zinc-blende BeS by hybrid DFT (HSE06) → theoretical direct band gap 6.78 eV
tetragonal Ba2YCu3O6 in P4/mmm by DFT (r2SCAN) → theoretical direct band gap 0.57 eV